DFT results

ordered GeTe₀.₈Se₀.₂ (No. 139) | r²SCAN+rVV10 | calculated density: 6.24 g/cc | energy relative to competing phases: 71 meV per atom | atomization energy per atom: 3.32 eV atom⁻¹